Calculated properties

KHgTlTe (potassium mercury thallium telluride) [F-43m]; LAK; hole effective mass mh* harmonically averaged over directions 1.218 m0
Pb2SnSTeSe [Cmcm]; EV93; hole effective mass mh* harmonically averaged over directions 0.152 m0
BaCuBSe3 [C2/m]; rev-vdW-DF2 (remark: doubtful); hole effective mass mh* harmonically averaged over directions 0.493 m0
Sc6IrO12 [R-3]; DFT-r2SCAN; hole effective mass mh* harmonically averaged over directions 2.465 m0; Hill shear modulus 76.73 GPa; VRH-averaged elastic modulus E 201.2 GPa; C11 265.8 GPa; C12 141.5 GPa; C13 119.5 GPa